First-principles data

compound	space group	method	calculated Eg [eV]
FrPbCO3F	P-6m2	r²SCAN+rVV10	3.79